{"formula": "triclinic InPSe₃S", "sg": "P1", "xc": "r2SCAN+rVV10 shifted to the HSE06 gap", "refractive index at 589 nm (at 31° from c)": 2.68, "refractive index at 589 nm (at 47° from a)": 2.78, "refractive index at 589 nm (at 43° from a)": 2.79}
{"formula": "monoclinic K₂ReBr₄Cl₂", "sg": "C2/m", "xc": "r2SCAN+rVV10 shifted to the HSE06 gap", "refractive index at 589 nm (nearly perpendicular to the bc plane)": 1.96, "refractive index at 589 nm (at 28° from c)": 2.05, "refractive index at 589 nm (at 27° from b)": 2.07}
{"formula": "CaZrSi6O15·2H2O", "sg": "C2/m", "xc": "r2SCAN shifted to the HSE06 gap", "refractive index at 589 nm (at 13° from c)": 1.54, "refractive index at 589 nm (along b)": 1.56, "refractive index at 589 nm (at 32° from a)": 1.57}
{"formula": "orthorhombic BaAgPuSe₃", "sg": "Cmcm", "xc": "r2SCAN+rVV10 shifted to the HSE06 gap", "refractive index at 589 nm (along a)": 3.15, "refractive index at 589 nm (along b)": 2.74, "refractive index at 589 nm (along c)": 2.94}
{"formula": "C10H10N2O2", "sg": "P21/c", "xc": "r2SCAN+rVV10 shifted to the HSE06 gap", "refractive index at 589 nm (nearly perpendicular to the ab plane)": 1.65, "refractive index at 589 nm (along b)": 1.84, "refractive index at 589 nm (at 3° from a)": 1.88}
{"formula": "Nb2Te4O13", "sg": "P-1", "xc": "r2SCAN shifted to the HSE06 gap", "refractive index at 589 nm (at 58° from b)": 2.13, "refractive index at 589 nm (at 32° from c)": 2.25, "refractive index at 589 nm (at 16° from a)": 2.32}
{"formula": "triclinic C₁₂H₁₂Cl₄N₂O₂Pu", "sg": "P1̄", "xc": "r2SCAN+rVV10 shifted to the HSE06 gap", "refractive index at 589 nm (at 37° from c)": 1.70, "refractive index at 589 nm (at 31° from b)": 1.93, "refractive index at 589 nm (at 32° from a)": 2.26}
{"formula": "trigonal CsYMgI₆", "sg": "P312", "xc": "r2SCAN+rVV10 shifted to the HSE06 gap", "refractive index at 589 nm (across c)": 1.94, "refractive index at 589 nm (along c)": 1.91}
{"formula": "tetragonal LiCoAlF₆", "sg": "P4₂nm", "xc": "r2SCAN+U shifted to the HSE06 gap", "refractive index at 589 nm (across c)": 1.44, "refractive index at 589 nm (along c)": 1.46}
{"formula": "tetragonal La₂AgCuO₂S₂", "sg": "P4̄m2", "xc": "r2SCAN shifted to the HSE06 gap", "refractive index at 589 nm (across c)": 2.62, "refractive index at 589 nm (along c)": 2.56}
{"formula": "orthorhombic CsRbS₂", "sg": "Pnma", "xc": "r2SCAN+rVV10 shifted to the HSE06 gap", "refractive index at 589 nm (along a)": 1.78, "refractive index at 589 nm (along b)": 1.99, "refractive index at 589 nm (along c)": 1.78}
{"formula": "monoclinic Sr₂CeHfO₆", "sg": "P2₁/c", "xc": "r2SCAN shifted to the HSE06 gap", "refractive index at 589 nm (at 23° from c)": 2.02, "refractive index at 589 nm (along b)": 2.03, "refractive index at 589 nm (at 12° from a)": 2.03}
{"formula": "monoclinic Rb₃LiPu₂S₆", "sg": "C2/m", "xc": "r2SCAN+rVV10 shifted to the HSE06 gap", "refractive index at 589 nm (nearly perpendicular to the ab plane)": 2.27, "refractive index at 589 nm (along b)": 2.77, "refractive index at 589 nm (at 3° from a)": 3.03}
{"formula": "rhombohedral LaHBrF", "sg": "R3̄m", "xc": "r2SCAN+rVV10 shifted to the HSE06 gap", "refractive index at 589 nm (across c)": 1.98, "refractive index at 589 nm (along c)": 1.88}
{"formula": "rhombohedral BaPd(PO₄)₂", "sg": "R3̄", "xc": "r2SCAN shifted to the HSE06 gap", "refractive index at 589 nm (across c)": 2.18, "refractive index at 589 nm (along c)": 2.21}
{"formula": "tetragonal BeAl₂Po₄", "sg": "I4̄", "xc": "r2SCAN shifted to the HSE06 gap+SOC", "refractive index at 589 nm (across c)": 3.88, "refractive index at 589 nm (along c)": 3.84}
{"formula": "triclinic C₁₃H₁₅Cl₂NO₂", "sg": "P1̄", "xc": "r2SCAN+rVV10 shifted to the HSE06 gap", "refractive index at 589 nm (at 27° from a)": 1.58, "refractive index at 589 nm (at 27° from b)": 1.85, "refractive index at 589 nm (at 39° from c)": 2.66}
{"formula": "orthorhombic Cu₃NbSe₂S₂", "sg": "Cmm2", "xc": "r2SCAN shifted to the HSE06 gap", "refractive index at 589 nm (along a)": 2.92, "refractive index at 589 nm (along b)": 2.84, "refractive index at 589 nm (along c)": 2.86}
{"formula": "monoclinic CsKSnO₃", "sg": "C2/c", "xc": "r2SCAN shifted to the HSE06 gap", "refractive index at 589 nm (along a)": 1.76, "refractive index at 589 nm (along b)": 1.80, "refractive index at 589 nm (perpendicular to the ab plane)": 1.81}
{"formula": "RbTlCdSe2", "sg": "C2/m", "xc": "r2SCAN+rVV10 shifted to the HSE06 gap", "refractive index at 589 nm (nearly perpendicular to the bc plane)": 2.56, "refractive index at 589 nm (along b)": 2.65, "refractive index at 589 nm (at 4° from c)": 2.76}
{"formula": "Sr2AlHO3", "sg": "I4mm", "xc": "r2SCAN shifted to the HSE06 gap", "refractive index at 589 nm (across c)": 1.84, "refractive index at 589 nm (along c)": 1.88}
{"formula": "hexagonal Ce₂I₃Cl₃", "sg": "P6̄", "xc": "r2SCAN+U shifted to the HSE06 gap", "refractive index at 589 nm (across c)": 2.06, "refractive index at 589 nm (along c)": 2.11}
{"formula": "triclinic C₁₁H₁₀N₂O₂S₂", "sg": "P1̄", "xc": "r2SCAN+rVV10 shifted to the HSE06 gap", "refractive index at 589 nm (at 31° from a)": 1.59, "refractive index at 589 nm (at 30° from c)": 2.09, "refractive index at 589 nm (at 33° from b)": 2.38}
{"formula": "clinopyroxene CaNiGe₂O₆", "xc": "r2SCAN+U shifted to the HSE06 gap", "refractive index at 589 nm (at 16° from c)": 1.84, "refractive index at 589 nm (along b)": 1.86, "refractive index at 589 nm (at 32° from a)": 1.89}
{"formula": "triclinic C₂₂H₃₂N₂O₅", "sg": "P1", "xc": "r2SCAN+rVV10 shifted to the HSE06 gap", "refractive index at 589 nm (at 22° from c)": 1.56, "refractive index at 589 nm (at 43° from a)": 1.66, "refractive index at 589 nm (at 20° from b)": 1.70}
{"formula": "monoclinic Bi₂(SeO₃)₃", "sg": "P2₁/c", "xc": "r2SCAN shifted to the HSE06 gap", "refractive index at 589 nm (nearly perpendicular to the ab plane)": 2.08, "refractive index at 589 nm (at 5° from a)": 2.10, "refractive index at 589 nm (along b)": 2.11}
{"formula": "monoclinic C₈H₅NiS₅", "sg": "P2₁", "xc": "r2SCAN+rVV10 shifted to the HSE06 gap", "refractive index at 589 nm (along b)": 1.84, "refractive index at 589 nm (at 12° from a)": 2.02, "refractive index at 589 nm (at 21° from c)": 4.98}
{"formula": "Ba4PaIr3O12", "sg": "R-3m", "xc": "r2SCAN shifted to the HSE06 gap", "refractive index at 589 nm (across c)": 2.33, "refractive index at 589 nm (along c)": 4.62}
{"formula": "orthorhombic Fe₅Ge₃O₁₂", "sg": "Fdd2", "xc": "r2SCAN+U shifted to the HSE06 gap", "refractive index at 589 nm (along a)": 2.01, "refractive index at 589 nm (along b)": 2.00, "refractive index at 589 nm (along c)": 1.98}
{"formula": "triclinic C₁₆H₁₂N₂OS", "sg": "P1̄", "xc": "r2SCAN+rVV10 shifted to the HSE06 gap", "refractive index at 589 nm (at 48° from a)": 1.80, "refractive index at 589 nm (at 17° from c)": 1.91, "refractive index at 589 nm (at 42° from b)": 2.05}
{"formula": "trigonal RbBiMnCl₆", "sg": "P3̄1c", "xc": "r2SCAN+U+rVV10 shifted to the HSE06 gap", "refractive index at 589 nm (across c)": 1.87, "refractive index at 589 nm (along c)": 1.82}
{"formula": "ScHBr2", "sg": "R3m", "xc": "r2SCAN+rVV10 shifted to the HSE06 gap", "refractive index at 589 nm (across c)": 2.41, "refractive index at 589 nm (along c)": 2.25}